DFT results

[HISS] MgTe [F-43m], Ga substituting for Mg, 1 in 16: calculated widest gap in the density of states around E_F = 1.999 eV, calculated energy gap between occupied and unoccupied states = 0.593 eV, total spin moment m_s of the cell = 1 Bohr magnetons, maximum local spin moment = 0.242 Bohr magnetons [observed: undoped MgTe (zincblende, F-43m): band gap 3.4 eV (direct, low temperature)]
[r²SCAN+D3(BJ)] HfSTe [P3m1, #156], 2D slab, 1-layer-thick film: E_form = -1.33 eV/atom
[r²SCAN+D3(BJ)] Ta2PdSe6 [C2/m, #12], S substitutional on Se (site 2 of 3), substituted fraction x = 1/18: a-axis lattice constant = 12.53 Å, lattice parameter b = 3.374 Å, lattice parameter c = 10.43 Å, average distance from the dopant site to its 3 nearest neighbors = 2.428 Å, atomic volume change ΔΩ/Ω_0 = -0.766 %
[HSE03] LaScNi2Sn2 [P-3m1, #164], (10-10) facet, film thickness 7.6 Å (remark: doubtful: it includes the strain energy of another functional's geometry): γ_surf = 1.60 J/m²